DFT results

the gas-phase ion-pair formation e⁻ + AlMe2(SiMe3) → AlMe(SiMe3)⁺ + CH3⁻ + e⁻ by B2GP-PLYP-D3(BJ)//ωB97X-D3(BJ) (remark: not checked against measurements) → thermochemical threshold at 0 K 9.00 eV
gas-phase dissociative electron attachment e⁻ + TaCl4(NHMe) → TaCl4⁻ + NHMe by r²SCAN-D4//ωB97X-D3(BJ) (remark: not checked against measurements; a ground state's spin is unsure) → thermochemical threshold at 0 K 1.66 eV
gas-phase dissociative electron attachment e⁻ + SiEt2Cl2 → SiEtCl2⁻ + C2H5 by B2GP-PLYP-D3(BJ)//ωB97X-D3(BJ) (remark: not checked against measurements) → thermochemical threshold at 0 K 1.62 eV
gas-phase electron-impact dissociative ionization Ge(OH)3 + e⁻ → OH⁺ + Ge(OH)2 + 2e⁻ by ωB97M-V//ωB97X-D3(BJ) (remark: not checked against measurements) → thermochemical threshold at 0 K 14.97 eV
gas-phase ion-pair formation e⁻ + InMe(NiPr2) → InMe⁻ + NiPr2⁺ (rearranged) + e⁻ by ωB97M-V//ωB97X-D3(BJ) (remark: not checked against measurements) → thermochemical threshold at 0 K 6.03 eV
gas-phase ion-pair process e⁻ + BH2(NH2) → BH2⁺ + NH2⁻ + e⁻ by B2GP-PLYP-D3(BJ)//ωB97X-D3(BJ) (remark: not checked against measurements) → thermochemical threshold at 0 K 13.53 eV
gas-phase dissociative ionization e⁻ + GaBr3(OMe2) → GaBr3 + Me2O⁺ + 2 e⁻ by r²SCAN-D4//ωB97X-D3(BJ) (remark: not checked against measurements) → thermochemical threshold at 0 K 10.42 eV
electron-attachment-induced fragmentation of vapor-phase TaCl2Br into TaCl2⁻ and neutral Br by PBE0-D3(BJ)//ωB97X-D3(BJ) (remark: not checked against measurements; a ground state's spin is unsure) → thermochemical threshold at 0 K 2.72 eV
gas-phase ion-pair dissociation e⁻ + CoOCl → CoCl⁺ + O⁻ + e⁻ by r²SCAN-D4//ωB97X-D3(BJ) (remark: not checked against measurements) → thermochemical threshold at 0 K 12.00 eV
the gas-phase dissociative ionization e⁻ + MoCl3(NH2) → MoCl2(NH2) + Cl⁺ + 2 e⁻ by CCSD(T)//ωB97X-D3(BJ) (remark: not checked against measurements) → thermochemical threshold at 0 K 16.21 eV
gas-phase dissociative ionization e⁻ + Zn(OH)(iPr-amd) → Zn(iPr-amd)⁺ + OH + 2 e⁻, iPr-amd: N,N'-diisopropylacetamidinato by PBE0-D3(BJ)//ωB97X-D3(BJ) (remark: not checked against measurements) → thermochemical threshold at 0 K 10.50 eV
gas-phase dissociative electron attachment e⁻ + GaMe3(CO) → GaMe2(CO) + CH3⁻ by B2GP-PLYP-D3(BJ)//ωB97X-D3(BJ) (remark: not checked against measurements) → thermochemical threshold at 0 K 3.00 eV
dissociative ionization of gaseous ZrO by electron impact to give Zr + O⁺ + 2 e⁻ by B2GP-PLYP-D3(BJ)//ωB97X-D3(BJ) (remark: not checked against measurements; a ground state's spin is unsure; an atom's spin-orbit lowering may be too small) → thermochemical threshold at 0 K 21.49 eV
dissociative ionization of gaseous SnBr4 into SnBr3 + Br⁺ + 2 e⁻ by electron impact by CCSD(T)//ωB97X-D3(BJ) (remark: not checked against measurements) → thermochemical threshold at 0 K 14.64 eV
the gas-phase dissociative electron attachment e⁻ + Fe(NO) → Fe⁻ + NO by B2GP-PLYP-D3(BJ)//ωB97X-D3(BJ) (remark: not checked against measurements; a ground state's spin is unsure) → thermochemical threshold at 0 K 0.56 eV
gas-phase dissociative ionization e⁻ + GaMe(NMe2) → GaMe + NMe2⁺ + 2 e⁻ by ωB97M-V//ωB97X-D3(BJ) (remark: not checked against measurements; a ground state's spin is unsure; the ion is taken intact, though it has a lower isomer) → thermochemical threshold at 0 K 10.28 eV
the gas-phase dissociative electron attachment e⁻ + InMe2(OH) → InMe(OH) + CH3⁻ by ωB97M-V//ωB97X-D3(BJ) (remark: not checked against measurements) → thermochemical threshold at 0 K 2.62 eV
the gas-phase dissociative ionization e⁻ + GaCl(NH3) → GaCl⁺ + NH3 + 2 e⁻ by CCSD(T)//ωB97X-D3(BJ) (remark: not checked against measurements) → thermochemical threshold at 0 K 10.30 eV
gas-phase dissociative ionization e⁻ + ZnEt(iBu) → ZnEt⁺ + iBu + 2 e⁻ by B2GP-PLYP-D3(BJ)//ωB97X-D3(BJ) (remark: not checked against measurements) → thermochemical threshold at 0 K 9.81 eV
the gas-phase dissociative electron attachment e⁻ + ScH(NHMe)2 → ScH(NHMe)⁻ + NHMe by B2GP-PLYP-D3(BJ)//ωB97X-D3(BJ) (remark: not checked against measurements) → thermochemical threshold at 0 K 3.50 eV
gas-phase dissociative electron attachment e⁻ + PMe2(NCO) → PMe2⁻ + NCO by r²SCAN-D4//ωB97X-D3(BJ) (remark: not checked against measurements) → thermochemical threshold at 0 K 3.24 eV
electron-attachment-induced fragmentation of vapor-phase Ti(O)H2 into TiH2⁻ and neutral O by ωB97M-V//ωB97X-D3(BJ) (remark: not checked against measurements; unsure, as CCSD(T) disagrees; a ground state's spin is unsure) → thermochemical threshold at 0 K 6.18 eV
dissociative ionization of gaseous S2Cl2 into SSCl + Cl⁺ + 2 e⁻ by electron impact, parent molecule: disulfur dichloride by r²SCAN-D4//ωB97X-D3(BJ) (remark: not checked against measurements) → thermochemical threshold at 0 K 15.16 eV
gas-phase dissociative electron attachment e⁻ + HfCp2F → HfCp2⁻ + F by ωB97M-V//ωB97X-D3(BJ) (remark: not checked against measurements) → thermochemical threshold at 0 K 6.79 eV